At the HSE06 on r2SCAN+rVV10 geometries level, tetragonal P42/nmc ZrO2 with Si substituting 18.8% of the cations (unstressed, disorder represented by a single Zr26Si6O64 quasirandom cell) (remark: not checked against measurements; the tetragonal cell is distorted, and is tetragonal only on average) shows a calculated energy band gap (counting any defect levels) of 5.30 eV.
At the r2SCAN on r2SCAN+rVV10 geometries level, an F atom (bonded to 3 Co of the surface) of reacted MoF6 (split into F5Mo (on Co) and F (on Co)) on clean Co(0001) surface (coverage = 1.19/nm2) (remark: other products may be lower) shows a net Bader charge of the fluorine atom in the ground state of -0.69 e, a final-state Bader charge of F, including the core-hole charge of -0.06 e and a number of electrons gained by the adsorbate on core-hole formation from Bader analysis, which overestimates the charge transfer of 0.52.
According to r2SCAN+rVV10, the etch step (*O)2SiF2 + CF4(g) → (*O)SiF3 + *OCF3 (CF4 breaking the Si-O back bond; once the site has reacted with 1 HF) on SiO2(101) surface in the α-cristobalite phase with a silanol number of 4.9 OH/nm² (single silanols) (computational cell spanning 1.63 nm² in the surface plane) has a new Si-F bond length in the product of 1.56 angstrom and a new O-C bond length in the product of 1.35 angstrom.
At the transition-state theory on ωB97M-V//r2SCAN+rVV10 level, H2O adsorbed on a full inhibitor layer of methanesulfonic acid (bound by MeSO3H + OH* → CH3SO3* + H2O; 4.2 per nm²) on amorphous HfO2 with 6.7 OH per nm² (1.19 nm² cell, gas at 10 Pa) (remark: r2SCAN+rVV10 missed its lab check on layers' densities and losses; one patch of a glass that a learned potential made) shows a log₁₀ of the equilibrium fractional surface coverage of the undissociated molecule at 250 °C, reactions excluded of -3.0.
According to GGA-PBEsol, polar orthorhombic (Pca21) Hf0.5Zr0.5O2 with Lu on 6.25% of the cation sites and compensating vacancies on 1.56% of the O sites (stress-free, one quasi-random Hf15Zr15Lu2O63 cell, lowest unconstrained path found for polarization reversal in 32 formula units) (remark: not checked against measurements) has a polarisation switching barrier of 39.3 meV per formula unit.
According to PBE0-D3(BJ), the gas-phase reaction ZrCl3(NSi2H6) → ZrCl3 + NSi2H6 (NSi2H6: disilylamido) (remark: not checked against measurements) has a reaction enthalpy for bond cleavage at 298 K of 441.6 kJ/mol and a molar reaction entropy Δ_rS_m at 298 K and 1 bar of 190 J/(mol K).
At the r2SCAN with HSE06 band edges level, interstitial C in zinc-blende GeSi in F-43m (remark: a lower state may be missing; such peaks were too low in GaN) shows a PL peak position for radiative electron capture by the +1 charge state of 0.60 eV.
According to rev-vdW-DF2, a pseudomorphic Pd overlayer on Pt(100) (remark: the same calculation in r2SCAN+rVV10 missed its lab check on wetting) has a ΔE_f (ML 1) per atom vs. unstrained bulk metal, negative for wetting of -0.19 eV, a differential formation energy per atom of monolayer 2 (reference: unstrained bulk metal) of -0.01 eV, a differential formation energy per atom of monolayer 3 (reference: unstrained bulk metal) of 0.01 eV, an energy per unit area to cover the bare substrate with one monolayer taken from the bulk metal of -0.40 J/m^2, a cohesive energy per atom of the first monolayer on the substrate, including film–substrate bonding, vs. free atoms (positive = bound) of 4.22 eV and an E_buried − E_overlayer per film atom, for the first monolayer under the top substrate layer of 0.12 eV.
According to LAK on r2SCAN geometries, an O atom (bonded to 4 In; 3.73 Å from the defect) at an O vacancy holding two H (charge 0; as two H on metals; the missing O was bonded to 4 In; nearest metals In at 2.0 Å, In at 2.2 Å, In at 2.3 Å, In at 2.6 Å and In at 3.7 Å) in glassy In2O3 (remark: such values missed their lab check; a learned potential made the glass) has a C_Q(¹⁷O) of -2.73 MHz.
At the PBEsol on HSE06 geometries level, a vacancy of Ga in zinc-blende GaAs in F-43m (charge -1, spin 1, about C3v symmetry, nucleus: Ga with 4 As at 2.43 to 2.48 Å, 4.58 Å from the atom with the most spin, mean of 3 alike) (remark: probably depends on the cell's size; the isotropic part lacks core polarization) shows an A_iso(⁶⁹Ga) of 4.92 MHz and a dipolar hyperfine coupling T(⁶⁹Ga) (A∥ = A_iso + 2T) of 1.28 MHz.
According to transition-state theory on ωB97M-V//r2SCAN+rVV10, the ligand transfer F* + SiCl(CH3)3 → Cl* + SiF(CH3)3, which hands Cl to a top Hf atom (originally bonded to 6 F) on HfF4(100) surface (simulation cell with a 1.52 nm² cross-section parallel to the surface) (remark: r2SCAN+rVV10 missed its lab check on barriers) has a log10 of the kinetic constant in s⁻¹ for the adsorbed molecule passing over the barrier at 150 °C of 0.8, a log10 of the kinetic constant in s⁻¹ for the adsorbed molecule passing over the barrier at 250 °C of 3.1 and a log10 of the kinetic constant in s⁻¹ for the adsorbed molecule passing over the barrier at 350 °C of 4.6.
At the r2SCAN meta-GGA level, B on Si's site next to interstitial C in diamond cubic Si in Fd-3m (charge 0, C2v symmetry, local vibrational mode: the 4th highest of 4) shows a fraction of the mode's kinetic energy localized on the defect's B atom of 0.18, a fraction of the mode's kinetic energy localized on the defect's C atom of 0.17, a fraction of the mode's kinetic energy on a Si atom 1.87 Å from the defect's C atom (larger fraction of 2 such atoms) of 0.16, a squared amplitude of the normalised mass-weighted eigenvector on a Si atom 1.87 Å from the defect C, smaller of 2 such values of 0.16, a fraction of the mode's kinetic energy on a Si atom 2.04 Å from the defect's B atom (larger fraction of 2 such atoms) of 0.05 and a squared amplitude of the normalised mass-weighted eigenvector on a Si atom 2.04 Å from the defect B, smaller of 2 such values of 0.05.
According to transition-state theory on ωB97M-V//PBE0-D3(BJ), the gas-phase reaction Hf(NHtBu)(OMe)3 → Hf(NH2)(OMe)3 + Me2C=CH2 (remark: not checked against measurements) has a log10 of the high-pressure-limit rate constant in s⁻¹ at 200 °C of -18.8, a log10 of the high-pressure-limit rate constant in s⁻¹ at 300 °C of -13.2 and a log10 of the high-pressure-limit rate constant in s⁻¹ at 400 °C of -9.2.
At the r2SCAN+rVV10 with HSE06 band edges level, Fe at an interstitial site (Fe_{i}) in 2H-tungsten disulfide (remark: a lower state may be missing; a charge may not be stable) shows a lowest stable net charge of -2 e.
At the a collision-limit estimate on ωB97M(2)//PBE0-D3(BJ) level, the gas-phase reaction BiMe2(hmds) → BiMe2 + hmds (hmds: bis(trimethylsilyl)amido) (remark: not checked against measurements) shows a log10 of the upper limit to the high-pressure-limit rate constant (s⁻¹) at 200 °C of -8.0, a log10 of the upper limit to the high-pressure-limit rate constant (s⁻¹) at 300 °C of -3.0 and a log10 of the upper limit to the high-pressure-limit rate constant (s⁻¹) at 400 °C of 0.5.
According to ωB97M-V//ωB97X-D3(BJ), TiCl3(NH2)⁺ → NH2⁺ + TiCl3 (gas phase) (remark: not checked against measurements; unsure, as CCSD(T) disagrees) has a dissociation energy at 0 K of 4.43 eV.